Simulation summary

| Formula | Space group | Case | Functional | Remark | Result |
|---|---|---|---|---|---|
| tetragonal Ca<sub>2</sub>TiSnO<sub>6</sub> | #123 | - | DFT (LDA) | doubtful | orientationally averaged effective hole mass (harmonic average) 1.129 m₀ |
| tetragonal CaHfSb<sub>2</sub>S<sub>2</sub> | #99 | - | PET-MAD-S 1.6 (machine-learned potential) | - | formation energy -1.1 eV per atom |
| orthorhombic Sr<sub>2</sub>BiTaO<sub>6</sub> | #25 | at 6 GPa | DFT-PBEsol | - | maximum first-shell Sr–neighbour separation r<sub>max</sub> 3.043 Å; relative change in volume ΔV/V<sub>0</sub> -7.729 % |
| TiNbO4 | I-4m2 | +3% uniaxial strain along [001] | DFT-PBEsol | - | net magnetization 0.1 μB/atom |
| alpha-titanium | - | +1.5% uniaxial strain along [1-100], other dimensions held | DFT-r2SCAN | - | density of states within about 0.2 eV of the Fermi energy 0.925 states/eV per atom; strain energy per atom 2.265 meV per atom; stress along the uniaxial loading direction (positive for tension) 2.791 GPa |
| monoclinic sodium chromite | #12 | -4.5% biaxial strain in the (001) plane, other dimensions held | DFT-PBEsol | - | effective mass of electrons 1.50 m₀ |
| monoclinic GeSi<sub>3</sub> | #8 | +1% uniaxial strain along [001] | GFN1-xTB (tight binding) | doubtful: the gap is so narrow that the bands may be inverted | orientationally averaged effective hole mass (harmonic average) 0.403 m₀ |
| orthorhombic ZnPtO<sub>3</sub> | #63 | at 2 GPa | DFT-PBE | - | effective mass of electrons 0.99 m₀ |
| cubic KLiVF<sub>6</sub> | #216 | - | PET-OMat-S (machine-learned potential) | - | cell volume per atom 14 Å^3/atom |
| cubic ZrOSe | #216 | - | DFT-PBE | - | formation energy -1.5 eV per atom |
| tetragonal HgZnSTe | #115 | - | Stillinger-Weber (force field) | - | cell volume per atom 26 Å^3/atom |
| hexagonal Ba<sub>5</sub>Bi<sub>3</sub> | #193 | +2% uniaxial strain along [1-100] | DFT-PBEsol | doubtful | density of states within about 0.4 eV of the Fermi energy 0.457 states/eV per atom |
| orthorhombic TaNbN<sub>2</sub> | #44 | - | PET-MAD-S 1.6 (machine-learned potential) | - | formation energy -1.3 eV per atom |
| monoclinic Sn<sub>3</sub>GeSe<sub>4</sub> | #6 | +0.5% biaxial strain in the (001) plane | rev-vdW-DF2 | - | orientationally averaged effective hole mass (harmonic average) 0.264 m₀; strain energy per atom 0.279 meV per atom; mean biaxial stress (tension positive) 0.406 GPa |
| trigonal CSi<sub>5</sub> | #156 | - | PET-OMat-S (machine-learned potential) | - | formation energy 0.3 eV per atom |
| LiV2O5 | Pmmn | - | DFT-PBE | - | net magnetization 0.1 μB/atom |
| orthorhombic CsBiV<sub>2</sub>O<sub>7</sub> | #26 | - | PBE+U | - | unit-cell parameter a 11.15 Å; length of lattice vector b 5.289 Å; lattice parameter c 5.407 Å |
| ZnNi<sub>2</sub>O<sub>4</sub> spinel | - | no spin | revPBE | doubtful | density of states within about 0.4 eV of the Fermi energy 0.848 states/eV per atom |
| rhombohedral ScInN<sub>2</sub> | #166 | +3.6% biaxial strain in the (0001) plane | DFT-PBE | - | strain energy per atom 37.54 meV per atom; mean biaxial stress (tension positive) 12.62 GPa |
| Fe2Co3Pt3 | P-4m2 | +1.2% uniaxial strain along [001] | DFT-PBE | - | theoretical E<sub>gap</sub> 0.0 eV |
| orthorhombic Ag<sub>4</sub>In | #68 | - | MACE-MPA-0 (machine-learned potential) | - | lowest zone-center optical phonon frequency (negative if imaginary) -38.01 cm^-1 |
| HfSSe | P3m1 | +3% shear strain between [1-100] and [11-20] | PET-MAD-S 1.6+D3(BJ) (machine-learned potential) | without LO-TO splitting | highest-frequency Γ mode without LO–TO splitting 303 cm^-1 |
| trigonal MgZn<sub>2</sub>O<sub>3</sub> | #164 | at 9 GPa | DFT-r2SCAN | - | relative permittivity ε<sub>r</sub> (electronic contribution, averaged over directions) 4.038 |
| orthorhombic Zr<sub>3</sub>HfO<sub>8</sub> | #38 | -3% uniaxial strain along [100] | SevenNet-0 (machine-learned potential) | - | strain energy per atom 6.601 meV per atom; stress along the uniaxial loading direction (positive for tension) -6.102 GPa |